Relaxed structures from a DFT study of interstitial H in amorphous In-Y oxide (In:Y = 5:1)

They can include metastable forms and reference structures, such as a clean host or a free molecule. Learned potentials proposed many of the starting structures, and made any amorphous part.

A periodic cell (HIn50O90Y10, charge +1), relaxed in r2SCAN:
151
Lattice="12.6047 0 0 0 12.6047 0 0 0 12.6047" pbc="T T T"
In 2.181 4.408 0.092
In 1.788 7.996 0.122
O 3.958 8.292 0.076
In 10.653 8.712 0.129
O 4.535 11.804 0.179
O 8.863 1.85 0.289
In 10.537 3.244 0.274
In 8.069 5.932 0.519
O 7.3 4.03 0.888
O 4.22 4.805 0.869
O 7.297 11.985 0.939
O 8.961 7.849 1.044
O 0.996 0.418 1.062
O 1.666 6.138 1.134
In 5.011 6.859 1.149
In 7.582 9.741 1.078
O 10.053 5.096 1.238
In 3.597 10.184 1.23
In 12.136 5.908 1.289
O 11.784 10.062 1.271
O 4.118 1.557 1.4
In 5.516 3.161 1.578
O 1.989 3.425 2.091
O 5.617 9.787 2.057
O 9.885 12.46 2.072
O 6.817 6.721 2.186
O 1.901 8.999 2.17
In 11.904 0.662 2.297
O 10.786 2.484 2.25
H 1.071 3.633 2.334
Y 5.482 12.438 2.274
In 8.613 1.5 2.502
In 2.485 1.011 2.603
O 11.591 7.473 2.667
O 3.428 11.604 2.807
O 6.539 1.678 2.853
O 4.248 6.774 3.09
In 9.464 7.909 3.141
In 12.541 9.562 3.134
O 8.235 9.712 3.093
In 3.209 4.849 3.184
In 9.966 4.422 3.338
O 12.133 4.791 3.267
O 5.224 4.141 3.514
O 11.938 11.601 3.677
O 0.746 1.384 3.776
In 2.735 8.104 3.817
In 9.765 11.152 3.771
O 8.522 3.023 3.916
O 8.937 6.166 4.027
In 6.231 9.501 4.038
In 6.131 6.151 4.148
O 1.901 6.235 4.162
O 10.6 9.312 4.308
O 3.775 1.049 4.378
In 12.421 6.601 4.498
O 6.041 11.566 4.454
O 9.003 0.272 4.609
In 6.468 2.966 4.811
O 0.769 8.579 4.821
Y 0.142 3.31 4.859
O 4.084 9.275 4.853
O 2.432 3.74 4.953
Y 3.807 11.561 5.127
O 6.59 7.949 5.36
In 0.19 12.503 5.428
O 10.34 4.097 5.502
O 1.77 11.166 5.563
O 6.997 4.946 5.663
O 11.573 1.636 5.826
In 9.474 2.121 5.757
O 4.491 6.183 5.847
In 7.431 12.214 5.894
In 3.297 2.161 6.029
O 10.983 6.949 5.983
In 2.473 5.577 6.146
In 8.973 5.739 6.139
O 8.476 10.349 6.108
O 0.44 5.13 6.162
O 7.408 1.759 6.261
Y 10.451 9.186 6.536
O 5.069 3.027 6.659
In 4.448 8.127 6.673
In 1.118 9.534 6.747
O 11.835 11.024 6.68
O 1.432 1.509 6.852
O 2.399 7.789 7.17
In 7.391 8.926 7.217
O 5.524 9.842 7.185
O 4.004 12.562 7.243
O 8.957 7.592 7.362
Y 5.599 5.098 7.545
In 11.817 5.916 7.61
O 9.816 1.647 7.927
In 12.014 2.079 7.896
O 3.166 4.927 7.992
O 12.124 8.734 8.015
O 6.937 12.32 7.963
O 8.197 5.086 8.136
O 11.153 3.971 8.196
O 1.62 10.819 8.439
In 2.169 0.292 8.478
Y 5.745 1.854 8.558
In 5.109 11.345 8.565
O 4.836 7.124 8.698
O 9.775 10.891 8.85
In 11.911 11.064 8.829
In 8.74 0.204 8.949
O 12.509 0.46 9.102
In 9.269 3.511 9.07
In 2.701 6.734 9.142
O 3.539 1.815 9.154
O 0.678 6.021 9.233
O 5.504 3.948 9.387
O 7.398 8.478 9.377
O 0.667 2.995 9.497
In 2.657 3.602 9.518
O 10.794 6.187 9.485
In 8.763 6.706 9.534
O 7.78 2.15 9.719
O 4.304 10.062 9.976
Y 12.187 7.934 10.07
O 5.351 0.192 10.163
In 12.016 4.559 10.261
In 8.706 9.899 10.447
In 2.248 10.292 10.379
O 1.918 8.152 10.5
Y 5.431 8.281 10.598
O 9.947 8.251 10.721
O 12.41 10.189 10.701
O 2.043 12.522 10.726
O 10.634 3.003 10.791
O 3.107 5.251 10.832
O 8.219 12.042 10.799
Y 0.408 1.445 11.126
O 8.429 5.059 11.08
In 5.127 4.717 11.286
O 2.287 2.652 11.633
In 7.603 3.006 11.644
Y 3.826 1.062 11.69
O 6.793 9.648 11.707
In 6.282 11.691 11.659
O 5.513 2.696 11.916
O 6.083 6.488 11.883
O 11.413 0.267 12.145
O 12.278 7.439 12.331
O 12.491 4.271 12.397
O 1.966 10.173 12.451
O 9.345 10.311 12.503
In 0.197 11.284 12.552
In 9.392 12.395 12.588

A periodic cell (HIn50O90Y10, charge +1), relaxed in HSE06:
151
Lattice="12.6047 0 0 0 12.6047 0 0 0 12.6047" pbc="T T T"
In 2.169 4.386 0.098
In 1.78 8.007 0.128
O 3.935 8.311 0.128
In 10.632 8.704 0.123
O 4.551 11.816 0.18
O 8.875 1.861 0.262
In 10.542 3.269 0.277
In 8.062 5.937 0.568
O 7.313 4.02 0.894
O 4.187 4.785 0.908
O 7.302 11.992 0.928
O 0.982 0.388 1.063
O 1.644 6.136 1.093
In 4.971 6.832 1.141
O 8.96 7.859 1.071
In 7.588 9.766 1.08
In 3.599 10.196 1.222
O 10.061 5.103 1.262
In 12.133 5.919 1.288
O 11.767 10.034 1.277
O 4.124 1.56 1.407
In 5.521 3.167 1.569
O 1.966 3.451 2.108
O 5.632 9.833 2.065
O 9.884 12.487 2.056
O 10.808 2.484 2.219
O 6.781 6.696 2.168
O 1.896 9.007 2.183
In 11.908 0.674 2.292
H 1.054 3.673 2.345
Y 5.491 12.44 2.264
In 8.614 1.53 2.441
In 2.485 0.995 2.591
O 11.601 7.461 2.69
O 6.554 1.679 2.832
O 3.44 11.61 2.796
O 4.238 6.77 3.094
In 12.538 9.546 3.133
O 8.242 9.724 3.089
In 3.219 4.843 3.187
In 9.478 7.922 3.152
O 12.137 4.785 3.288
In 9.988 4.431 3.353
O 5.237 4.135 3.519
O 11.939 11.597 3.649
In 9.777 11.157 3.731
O 0.75 1.373 3.768
In 2.733 8.109 3.819
O 8.559 3.011 3.882
O 8.973 6.177 4.031
In 6.226 9.524 4.035
In 6.107 6.165 4.145
O 1.908 6.24 4.168
O 10.595 9.325 4.309
O 3.734 1.04 4.387
In 12.432 6.6 4.509
O 6.032 11.571 4.481
O 9.041 0.238 4.632
In 6.512 2.984 4.795
O 0.772 8.587 4.824
Y 0.181 3.303 4.858
O 4.066 9.279 4.872
O 2.45 3.753 4.955
Y 3.788 11.568 5.117
O 6.582 7.962 5.318
In 0.167 12.482 5.405
O 10.309 4.091 5.518
O 1.759 11.185 5.579
In 9.504 2.095 5.729
O 6.988 4.965 5.652
O 11.609 1.64 5.832
O 4.478 6.202 5.866
In 7.452 12.211 5.89
In 3.311 2.176 6.021
O 11.019 6.95 6.005
In 2.468 5.586 6.149
In 8.966 5.74 6.134
O 7.447 1.763 6.208
O 0.448 5.117 6.156
O 8.471 10.341 6.154
Y 10.449 9.181 6.533
O 5.084 3.006 6.666
In 4.417 8.134 6.694
O 11.832 11.024 6.674
In 1.109 9.543 6.752
O 1.471 1.556 6.892
O 2.381 7.788 7.182
In 7.39 8.896 7.203
O 5.533 9.789 7.246
O 8.947 7.577 7.321
O 3.996 12.521 7.254
Y 5.566 5.082 7.529
In 11.818 5.876 7.607
O 9.829 1.611 7.916
In 12.044 2.054 7.901
O 6.93 12.346 7.946
O 3.14 4.909 7.991
O 12.112 8.78 8.034
O 8.241 5.075 8.14
O 11.188 3.936 8.192
O 1.63 10.808 8.444
In 2.192 0.274 8.466
Y 5.737 1.866 8.592
In 5.121 11.341 8.567
O 4.803 7.11 8.712
In 11.917 11.053 8.826
In 8.726 0.193 8.946
O 9.787 10.912 8.881
In 9.279 3.462 8.981
O 12.541 0.441 9.093
O 3.545 1.82 9.177
O 0.663 6.012 9.232
In 2.686 6.717 9.152
O 5.525 3.96 9.366
O 7.426 8.449 9.38
In 2.613 3.581 9.506
O 10.794 6.187 9.465
O 0.635 2.976 9.562
In 8.768 6.684 9.56
O 7.781 2.167 9.714
O 4.31 10.065 9.981
Y 12.187 7.933 10.067
O 5.37 0.186 10.165
In 11.986 4.555 10.266
In 8.716 9.894 10.446
In 2.253 10.28 10.38
O 1.917 8.139 10.508
Y 5.451 8.286 10.576
O 9.963 8.26 10.72
O 12.43 10.188 10.695
O 2.095 12.513 10.708
O 10.49 3.138 10.795
O 3.078 5.194 10.824
O 8.22 12.038 10.796
Y 0.475 1.375 11.134
O 8.339 5.19 11.148
In 5.105 4.716 11.249
In 7.636 3.065 11.623
Y 3.856 1.071 11.686
O 2.288 2.617 11.669
O 6.803 9.651 11.705
In 6.291 11.686 11.66
O 5.534 2.729 11.899
O 5.957 6.496 11.864
O 11.425 0.244 12.109
O 12.265 7.456 12.337
O 12.466 4.278 12.391
O 1.959 10.178 12.452
O 9.345 10.318 12.499
In 0.171 11.247 12.564
In 9.402 12.403 12.567

A periodic cell (HIn50O90Y10, charge -1), relaxed in r2SCAN:
151
Lattice="12.6047 0 0 0 12.6047 0 0 0 12.6047" pbc="T T T"
In 1.797 7.963 0.11
O 3.97 8.277 0.088
In 10.702 8.75 0.138
O 4.539 11.787 0.158
O 8.89 1.877 0.346
In 2.119 4.276 0.305
In 10.587 3.247 0.365
In 8.082 5.974 0.537
O 7.311 4.074 0.89
O 4.237 4.765 0.878
O 7.309 11.991 0.92
O 1.026 0.421 1.024
O 8.98 7.886 1.05
In 7.602 9.761 1.076
O 1.656 6.133 1.164
In 4.987 6.821 1.153
O 11.855 10.13 1.225
In 3.601 10.168 1.232
O 4.188 1.543 1.339
O 10.034 5.102 1.306
In 12.128 5.921 1.316
In 5.568 3.144 1.571
O 5.639 9.808 2.047
O 9.905 12.439 2.068
O 6.791 6.771 2.201
O 1.939 8.95 2.186
In 11.945 0.591 2.268
O 10.934 2.472 2.322
O 1.96 3.364 2.275
Y 5.489 12.431 2.267
In 2.537 1.119 2.538
In 8.645 1.467 2.536
O 11.592 7.579 2.61
O 6.569 1.655 2.84
O 3.432 11.612 2.774
O 4.206 6.692 3.098
In 9.464 7.94 3.147
In 12.601 9.611 3.092
O 8.242 9.733 3.104
In 3.232 4.757 3.199
O 11.975 4.966 3.35
In 9.903 4.5 3.45
O 5.306 4.136 3.503
O 11.924 11.569 3.683
O 0.841 1.187 3.754
In 9.784 11.141 3.818
O 8.532 3.022 3.888
In 2.712 7.988 3.851
In 6.223 9.484 4.028
O 8.86 6.249 4.081
O 1.793 6.106 4.212
In 6.113 6.15 4.158
O 3.888 1.029 4.322
O 10.617 9.289 4.349
Y 0.386 3.253 4.374
O 6.049 11.544 4.448
In 12.378 6.746 4.474
O 8.996 0.273 4.59
In 6.486 2.974 4.83
O 0.808 8.619 4.805
O 4.079 9.244 4.792
O 2.604 3.656 4.944
Y 3.792 11.535 5.066
O 6.547 7.942 5.383
In 0.197 12.518 5.436
O 1.774 11.157 5.544
O 11.624 1.721 5.639
O 10.119 4.168 5.633
O 6.936 4.973 5.699
In 9.524 2.121 5.758
O 4.331 6.186 5.872
In 7.42 12.226 5.89
In 3.381 2.047 6.033
O 11.032 6.887 6.026
O 8.496 10.373 6.11
O 7.422 1.754 6.234
In 2.3 5.352 6.202
In 8.907 5.784 6.22
O 0.447 4.152 6.427
Y 10.483 9.188 6.574
O 5.084 3.011 6.708
H 0.951 6.628 6.661
In 4.454 8.135 6.663
O 11.804 11.085 6.657
O 1.519 1.373 6.783
In 1.153 9.587 6.782
O 5.541 9.873 7.148
In 7.395 8.959 7.224
O 4.03 12.596 7.219
O 8.957 7.63 7.345
In 12.008 5.715 7.492
O 2.569 8.211 7.492
In 12.284 2.362 7.617
Y 5.527 5.119 7.564
O 9.819 1.638 7.868
O 3.172 4.955 8.046
O 12.141 8.875 8.037
O 6.944 12.329 7.968
O 8.151 5.105 8.202
O 11.114 3.97 8.294
In 2.168 0.334 8.51
O 1.608 10.911 8.462
In 5.104 11.351 8.54
Y 5.737 1.881 8.613
O 4.902 7.105 8.726
In 11.936 11.176 8.806
In 8.769 0.208 8.917
O 9.799 10.905 8.851
O 12.516 0.615 8.975
In 9.264 3.454 8.999
O 3.52 1.846 9.213
In 2.717 6.779 9.15
O 0.703 6.016 9.281
O 5.488 3.96 9.412
O 10.835 6.25 9.37
O 7.428 8.507 9.378
O 0.682 3.093 9.488
In 2.658 3.665 9.608
In 8.806 6.701 9.553
O 7.792 2.158 9.745
Y 12.191 7.942 10.018
O 4.33 10.067 9.977
O 5.33 0.186 10.154
In 11.96 4.614 10.287
In 8.736 9.912 10.45
In 2.259 10.271 10.352
O 1.91 8.159 10.526
Y 5.462 8.273 10.597
O 9.966 8.259 10.74
O 12.418 10.235 10.669
O 8.229 12.06 10.785
O 1.984 12.527 10.758
O 10.621 3.029 10.864
O 3.106 5.29 10.904
Y 0.331 1.509 11.029
O 8.477 5.137 11.138
In 5.099 4.711 11.325
In 6.287 11.695 11.642
Y 3.8 1.053 11.682
O 2.256 2.645 11.665
In 7.669 3.068 11.656
O 6.817 9.656 11.706
O 5.57 2.686 11.902
O 6.083 6.489 11.901
O 11.407 0.288 12.1
O 12.277 7.436 12.319
O 12.471 4.298 12.433
O 1.993 10.15 12.439
O 9.368 10.332 12.503
In 0.267 11.341 12.471
In 9.4 12.42 12.58

A periodic cell (HIn50O90Y10, charge -1), relaxed in HSE06:
151
Lattice="12.6047 0 0 0 12.6047 0 0 0 12.6047" pbc="T T T"
In 1.78 7.972 0.121
O 3.933 8.294 0.148
In 10.676 8.736 0.13
O 4.556 11.794 0.157
O 8.9 1.876 0.335
In 2.116 4.259 0.31
In 10.582 3.26 0.379
In 8.069 5.987 0.585
O 7.335 4.07 0.882
O 4.22 4.747 0.904
O 7.315 11.991 0.911
O 1.003 0.391 1.017
O 1.627 6.119 1.128
In 4.948 6.802 1.149
O 8.976 7.898 1.075
In 7.609 9.785 1.076
O 11.831 10.09 1.237
In 3.597 10.18 1.224
O 4.202 1.543 1.341
O 10.044 5.109 1.33
In 12.121 5.917 1.319
In 5.59 3.147 1.551
O 9.92 12.448 2.045
O 5.651 9.839 2.05
O 6.757 6.749 2.188
O 1.924 8.956 2.201
In 11.954 0.599 2.278
O 10.952 2.458 2.298
O 1.973 3.361 2.286
Y 5.499 12.432 2.254
In 2.542 1.114 2.524
In 8.653 1.471 2.503
O 11.596 7.555 2.64
O 6.587 1.653 2.813
O 3.442 11.62 2.759
O 4.196 6.684 3.106
In 12.594 9.59 3.101
O 8.249 9.742 3.099
In 3.249 4.743 3.203
In 9.475 7.951 3.159
O 11.986 4.944 3.371
O 5.324 4.129 3.5
In 9.92 4.511 3.47
O 0.847 1.183 3.746
O 11.934 11.563 3.67
In 9.798 11.144 3.777
O 8.567 3.015 3.854
In 2.707 7.99 3.853
In 6.213 9.503 4.02
O 8.889 6.259 4.083
O 1.802 6.109 4.209
In 6.092 6.164 4.156
O 3.851 1.022 4.325
O 10.613 9.302 4.348
Y 0.422 3.246 4.379
In 12.393 6.732 4.485
O 6.037 11.545 4.469
O 9.019 0.252 4.577
In 6.534 3 4.81
O 0.806 8.616 4.813
O 4.063 9.246 4.806
O 2.623 3.672 4.955
Y 3.772 11.541 5.047
O 6.54 7.959 5.343
In 0.194 12.505 5.429
O 10.076 4.156 5.649
O 1.77 11.161 5.561
O 11.649 1.713 5.655
In 9.547 2.099 5.737
O 6.922 4.995 5.692
O 4.319 6.205 5.894
In 7.437 12.227 5.874
In 3.403 2.058 6.026
O 11.065 6.87 6.039
O 8.5 10.379 6.146
O 7.451 1.751 6.166
In 2.295 5.36 6.203
In 8.898 5.786 6.218
O 0.452 4.145 6.425
Y 10.49 9.184 6.567
O 5.1 2.993 6.72
H 0.966 6.622 6.668
In 4.428 8.145 6.68
O 11.816 11.08 6.662
O 1.554 1.392 6.793
In 1.148 9.589 6.795
In 7.403 8.944 7.203
O 5.553 9.825 7.204
O 4.016 12.553 7.226
O 8.957 7.632 7.299
In 12.011 5.694 7.504
O 2.554 8.213 7.508
In 12.327 2.355 7.624
Y 5.488 5.111 7.554
O 9.793 1.614 7.851
O 6.933 12.352 7.942
O 12.129 8.883 8.043
O 3.146 4.942 8.05
O 8.186 5.111 8.204
O 11.141 3.939 8.298
In 2.196 0.31 8.489
O 1.609 10.9 8.476
In 5.117 11.351 8.539
Y 5.725 1.903 8.652
O 4.871 7.093 8.738
In 11.943 11.18 8.808
In 8.742 0.206 8.914
In 9.259 3.431 8.918
O 9.812 10.94 8.882
O 12.557 0.608 8.966
O 3.516 1.854 9.22
In 2.7 6.769 9.158
O 0.686 6.005 9.287
O 5.49 3.978 9.397
O 10.829 6.245 9.37
O 7.458 8.492 9.373
O 0.653 3.076 9.561
In 2.625 3.654 9.608
In 8.809 6.695 9.577
O 7.781 2.184 9.732
Y 12.191 7.938 10.016
O 4.335 10.071 9.978
O 5.351 0.183 10.155
In 11.917 4.599 10.296
In 8.749 9.917 10.445
In 2.265 10.263 10.36
O 1.906 8.15 10.539
Y 5.486 8.279 10.568
O 9.986 8.278 10.732
O 12.436 10.238 10.662
O 2.053 12.522 10.736
O 8.227 12.063 10.782
O 10.385 3.221 10.883
O 3.084 5.241 10.906
Y 0.436 1.427 11.044
O 8.358 5.289 11.185
In 5.087 4.713 11.303
In 7.73 3.128 11.629
In 6.297 11.689 11.643
Y 3.845 1.062 11.68
O 2.276 2.614 11.701
O 6.829 9.659 11.701
O 5.606 2.72 11.887
O 5.96 6.51 11.888
O 11.419 0.275 12.039
O 12.262 7.443 12.33
O 12.445 4.271 12.425
O 1.977 10.158 12.444
O 9.371 10.34 12.494
In 0.224 11.297 12.491
In 9.415 12.429 12.557

A periodic cell (HIn50O90Y10, charge +1), relaxed in r2SCAN:
151
Lattice="12.6047 0 0 0 12.6047 0 0 0 12.6047" pbc="T T T"
In 1.838 7.973 0.125
O 4.008 8.303 0.09
In 10.573 3.387 0.193
In 2.118 4.338 0.222
In 10.69 8.764 0.161
O 9.014 1.909 0.314
O 4.612 11.826 0.252
In 8.07 5.967 0.555
O 4.228 4.795 0.843
O 7.342 4.035 0.94
O 1.213 0.285 1.037
O 8.974 7.893 1.075
In 7.6 9.757 1.113
O 7.395 12.162 1.07
O 1.688 6.149 1.194
In 5.002 6.842 1.153
O 10.049 5.126 1.281
In 12.145 5.963 1.301
O 11.85 10.139 1.261
In 3.63 10.214 1.272
O 4.227 1.578 1.408
O 11.872 2.498 1.627
H 0.168 2.885 1.619
In 5.552 3.205 1.588
O 10.066 12.512 2.027
O 5.66 9.852 2.098
In 12.109 0.475 2.231
O 1.905 3.381 2.228
O 6.793 6.726 2.191
O 1.96 9.011 2.185
In 8.514 1.297 2.42
Y 5.499 12.485 2.374
In 2.586 1.14 2.599
O 11.588 7.551 2.656
O 3.475 11.661 2.858
O 6.595 1.798 2.982
In 3.149 4.812 3.149
O 4.224 6.743 3.088
In 12.596 9.559 3.116
O 8.256 9.759 3.117
In 9.478 7.965 3.173
O 11.98 4.919 3.283
In 9.874 4.624 3.439
O 9.622 2.625 3.467
O 5.172 4.148 3.51
In 9.852 11.161 3.722
O 12 11.556 3.709
O 0.878 1.222 3.801
In 2.747 8.069 3.84
O 8.773 6.287 4.075
In 6.258 9.504 4.086
In 6.073 6.144 4.162
O 1.881 6.197 4.182
O 10.616 9.334 4.344
O 4.008 1.129 4.426
Y 0.371 3.305 4.449
O 8.969 0.184 4.547
In 12.413 6.64 4.516
O 6.048 11.561 4.497
O 0.802 8.577 4.814
In 6.144 2.87 4.905
O 4.098 9.271 4.856
O 2.513 3.685 5.017
Y 3.817 11.554 5.143
O 6.568 7.929 5.409
In 0.222 12.516 5.459
In 9.555 2.116 5.592
O 9.943 4.22 5.601
O 6.881 4.871 5.645
O 1.79 11.143 5.582
O 11.68 1.799 5.703
O 4.437 6.181 5.877
In 7.454 12.232 5.905
O 10.982 7.026 5.978
O 7.487 1.801 6.056
In 3.278 2.07 6.123
O 0.372 5.026 6.059
In 2.414 5.531 6.17
In 8.76 5.809 6.216
O 8.436 10.345 6.194
Y 10.422 9.222 6.563
In 4.422 8.127 6.696
In 1.109 9.526 6.749
O 11.803 11.084 6.675
O 5.036 2.962 6.788
O 1.446 1.391 6.884
O 2.374 7.782 7.184
O 5.497 9.859 7.202
In 7.354 8.93 7.281
O 3.988 12.573 7.275
O 8.92 7.593 7.399
In 11.755 5.856 7.512
Y 5.545 5.099 7.587
O 9.829 1.615 7.828
In 12.07 2.106 7.787
O 3.148 4.902 8.008
O 12.099 8.826 8.04
O 6.927 12.42 7.967
O 11.15 3.95 8.167
O 8.075 5.098 8.23
O 1.619 10.799 8.437
In 2.161 0.254 8.54
In 5.128 11.367 8.587
Y 5.713 1.872 8.722
O 4.829 7.128 8.723
In 11.919 11.067 8.832
In 8.77 0.215 8.934
In 9.274 3.47 8.949
O 9.771 10.898 8.889
O 12.494 0.481 9.066
O 0.644 6.046 9.117
In 2.69 6.706 9.15
O 3.522 1.777 9.271
O 0.693 3.007 9.436
O 5.422 3.967 9.438
O 10.768 6.194 9.419
O 7.402 8.494 9.437
In 2.676 3.598 9.578
In 8.75 6.692 9.604
O 7.812 2.179 9.739
O 4.307 10.045 9.951
Y 12.175 7.914 10.054
O 5.359 0.169 10.225
In 12.033 4.578 10.177
In 2.261 10.222 10.343
O 1.917 8.103 10.508
In 8.714 9.914 10.489
Y 5.439 8.305 10.636
O 10.68 2.994 10.737
O 12.449 10.153 10.683
O 2.013 12.477 10.748
O 9.95 8.255 10.768
O 8.27 12.107 10.833
O 3.05 5.244 10.879
Y 0.371 1.468 11.073
O 8.502 5.089 11.183
In 5.077 4.717 11.34
Y 3.789 1.029 11.739
O 2.248 2.628 11.686
In 7.666 3.053 11.672
O 6.801 9.734 11.747
In 6.371 11.801 11.757
O 5.573 2.681 11.91
O 6.094 6.482 11.886
O 11.519 0.181 12.066
O 12.491 4.464 12.294
O 12.31 7.501 12.352
O 2.068 10.123 12.427
O 9.347 10.35 12.547
In 0.337 11.261 12.477
In 9.536 12.432 12.547

A periodic cell (HIn50O90Y10, charge +1), relaxed in HSE06:
151
Lattice="12.6047 0 0 0 12.6047 0 0 0 12.6047" pbc="T T T"
In 1.83 7.98 0.128
O 3.989 8.32 0.132
In 10.574 3.393 0.205
In 2.11 4.319 0.229
In 10.665 8.746 0.156
O 4.627 11.835 0.242
O 9.018 1.915 0.305
In 8.063 5.965 0.6
O 7.343 4.024 0.931
O 4.211 4.774 0.855
O 1.184 0.251 1.036
In 4.971 6.819 1.143
O 8.968 7.897 1.094
In 7.609 9.787 1.111
O 7.394 12.162 1.063
O 1.672 6.144 1.159
O 10.057 5.12 1.3
In 12.147 5.964 1.302
O 11.822 10.1 1.274
In 3.633 10.219 1.253
O 4.233 1.575 1.412
O 11.87 2.477 1.598
H 0.149 2.887 1.629
In 5.555 3.205 1.583
O 10.065 12.527 2.018
O 5.676 9.881 2.095
In 12.105 0.477 2.237
O 1.91 3.383 2.24
O 6.762 6.7 2.179
O 1.95 9.013 2.192
In 8.515 1.318 2.395
Y 5.501 12.485 2.361
In 2.578 1.123 2.586
O 11.594 7.526 2.681
O 3.484 11.652 2.832
O 6.599 1.793 2.977
O 4.213 6.734 3.086
In 12.59 9.54 3.122
O 8.264 9.766 3.109
In 3.159 4.801 3.158
In 9.485 7.97 3.179
O 11.999 4.899 3.302
O 9.602 2.633 3.468
O 5.185 4.143 3.514
In 9.906 4.621 3.456
In 9.857 11.16 3.698
O 12 11.547 3.695
O 0.863 1.223 3.787
In 2.746 8.073 3.834
O 8.815 6.284 4.071
In 6.25 9.527 4.072
O 1.894 6.201 4.187
In 6.05 6.166 4.16
O 10.61 9.338 4.34
O 3.923 1.097 4.417
Y 0.407 3.304 4.469
In 12.429 6.633 4.524
O 6.038 11.567 4.515
O 8.997 0.165 4.557
O 0.807 8.581 4.816
In 6.202 2.916 4.908
O 4.082 9.27 4.869
O 2.534 3.699 5.026
Y 3.793 11.556 5.12
O 6.567 7.951 5.359
In 0.212 12.507 5.448
In 9.581 2.1 5.577
O 9.92 4.208 5.609
O 6.867 4.91 5.646
O 1.78 11.156 5.596
O 11.7 1.792 5.721
O 4.431 6.206 5.897
In 7.47 12.233 5.895
O 7.521 1.803 6.013
O 11.033 7.027 6
In 3.295 2.077 6.112
O 0.392 5.025 6.063
In 2.42 5.541 6.173
In 8.755 5.803 6.209
O 8.447 10.353 6.227
Y 10.432 9.211 6.554
In 4.396 8.14 6.715
O 11.81 11.081 6.676
O 5.058 2.95 6.77
In 1.104 9.533 6.755
O 1.473 1.421 6.9
O 2.364 7.788 7.199
O 8.915 7.589 7.345
In 7.364 8.916 7.258
O 5.512 9.813 7.253
O 3.985 12.537 7.273
In 11.769 5.835 7.519
Y 5.516 5.101 7.59
O 9.832 1.601 7.835
In 12.082 2.086 7.807
O 6.926 12.436 7.948
O 3.127 4.894 8.011
O 12.092 8.851 8.052
O 11.177 3.931 8.164
O 8.108 5.1 8.229
O 1.633 10.79 8.443
In 2.184 0.237 8.517
In 5.138 11.368 8.581
Y 5.71 1.89 8.741
O 4.802 7.12 8.736
In 11.923 11.064 8.831
In 8.753 0.218 8.937
In 9.275 3.456 8.892
O 9.783 10.931 8.925
O 12.526 0.466 9.062
O 0.634 6.038 9.134
In 2.678 6.695 9.163
O 3.523 1.794 9.257
O 5.438 3.979 9.423
O 10.768 6.202 9.407
O 7.432 8.472 9.432
O 0.656 2.988 9.512
In 2.632 3.585 9.568
In 8.757 6.682 9.622
O 7.805 2.201 9.729
O 4.318 10.054 9.955
Y 12.178 7.918 10.054
O 5.38 0.172 10.217
In 12.001 4.577 10.191
In 2.27 10.22 10.347
O 1.919 8.098 10.516
In 8.726 9.915 10.486
Y 5.46 8.312 10.618
O 10.52 3.138 10.741
O 12.47 10.157 10.676
O 2.075 12.479 10.723
O 9.968 8.271 10.765
O 8.271 12.116 10.837
O 3.029 5.199 10.87
Y 0.457 1.388 11.091
O 8.41 5.2 11.224
In 5.055 4.712 11.321
In 7.691 3.097 11.65
Y 3.832 1.041 11.73
O 2.264 2.598 11.718
O 6.817 9.739 11.74
In 6.38 11.796 11.749
O 5.591 2.703 11.893
O 5.987 6.492 11.869
O 11.527 0.162 12.036
O 12.474 4.459 12.298
O 12.298 7.509 12.359
O 2.055 10.127 12.426
O 9.349 10.357 12.54
In 0.298 11.214 12.501
In 9.544 12.44 12.536
